Computed values

With r2SCAN+rVV10, we obtain for PbS (space group Pnma) an average on-site force constant of Pb of 65 N/m and an average on-site force constant of S of 69 N/m.

With r2SCAN+rVV10, we obtain for Pt(SO4)2 (space group C2/m) an average on-site force constant of Pt of 698 N/m, an average on-site force constant of S of 1133 N/m and an average on-site force constant of O of 371 N/m.

Calculations on Sr3CaO4 (space group Pm-3m) with r2SCAN meta-GGA yield an average on-site force constant of Sr of 140 N/m, an average on-site force constant of Ca of 91 N/m and an average on-site force constant of O of 95 N/m.

With r2SCAN+U, we obtain for MgNi4O8 (space group R-3m) an average on-site force constant of Mg of 209 N/m, an average on-site force constant of Ni of 496 N/m and an average on-site force constant of O of 260 N/m.

With r2SCAN+rVV10, we obtain for In2BiSb (space group I-42d) an average on-site force constant of In of 103 N/m, an average on-site force constant of Bi of 118 N/m and an average on-site force constant of Sb of 124 N/m.

Calculations on PrCo2Ge2 (space group I4/mmm) with r2SCAN meta-GGA yield an average on-site force constant of Pr of 107 N/m, an average on-site force constant of Co of 148 N/m and an average on-site force constant of Ge of 164 N/m.

With r2SCAN meta-GGA, we obtain for stannite Cu2CdGeSe4 an average on-site force constant of Cu of 61 N/m, an average on-site force constant of Cd of 82 N/m, an average on-site force constant of Ge of 185 N/m and an average on-site force constant of Se of 131 N/m.

With r2SCAN meta-GGA, we obtain for Sc3Cu4Si4 (space group Immm) an average on-site force constant of Sc of 129 N/m, an average on-site force constant of Cu of 115 N/m and an average on-site force constant of Si of 167 N/m.